First-principles data

Q: What does r²SCAN+U shifted to the HSE06 gap give for Co3F8·2H2O [P-1]?
A: The calculated onset above band gap is 0.09 eV, the onset of direct absorption at 10 per μm is 3.06 eV, the direct absorption at 589 nm is 1.7 per μm and the efficiency of an ideal solar cell 0.5 μm thick by direct absorption is 17.6 %.